r²SCAN run on fluorite ThO2 finished: effective mass of electrons = 1.57 mₑ
GGA-PBE run on aluminate sodalite Al6Ca4O12S finished: effective mass of electrons = 0.44 mₑ
GGA-PBEsol run on tetragonal B12PbSi (space group P4/mmm, #123) (remark: doubtful) finished: effective mass of electrons = 0.29 mₑ
r²SCAN run on trigonal MoW3S7Se (space group P3m1, #156), -1% uniaxial strain along [1-100] (remark: doubtful) finished: effective mass of electrons = 0.57 mₑ
GGA-PBE run on cubic ordered Mg0.75Zn0.25O (space group Pm-3m, #221), -4.5% uniaxial strain along [111] finished: effective mass of electrons = 0.28 mₑ
RPBE run on InGaS2 (space group P-6m2) finished: effective mass of electrons = 0.18 mₑ
r²SCAN run on trigonal Zr2Hf2S3Se5 (space group P3m1, #156) finished: effective mass of electrons = 0.46 mₑ
DFT-LDA run on orthorhombic CuSbS2 (space group Pnma, #62), +3.6% shear strain between [100] and [001] finished: effective mass of electrons = 0.65 mₑ
GGA-PBE run on cubic spinel In2CdO4, +2.4% biaxial strain in the (001) plane, other dimensions held finished: effective mass of electrons = 0.13 mₑ
GGA-PBE run on cubic AlAgCs2Br6 (space group Fm-3m, #225) finished: effective mass of electrons = 0.21 mₑ
GGA-PBE run on trigonal Tl9Sb2AsS9 (space group P3m1, #156), +3% biaxial strain in the (11-20) plane finished: effective mass of electrons = 0.66 mₑ
PBE+D3(BJ) run on Al2AsP (space group R3m) finished: effective mass of electrons = 0.32 mₑ
vdW-DF-cx run on rock-salt RbH, +1.5% biaxial strain in the (001) plane, other dimensions held (remark: doubtful: the differences between the cells may be largely numerical noise or rounding) finished: effective mass of electrons = 0.44 mₑ
GGA-PBE run on hexagonal Zn2MgO3 (space group P6_3mc, #186), +2% biaxial strain in the (10-10) plane (remark: doubtful: the differences between the cells may be largely numerical noise or rounding) finished: effective mass of electrons = 0.21 mₑ
GGA-PBE run on Ruddlesden-Popper ZrSr2O4, +1.6% biaxial strain in the (001) plane (remark: doubtful) finished: effective mass of electrons = 0.56 mₑ
GGA-PBE run on monoclinic SnGeSi4N8 (space group Pm, #6), -3% biaxial strain in the (001) plane finished: effective mass of electrons = 0.48 mₑ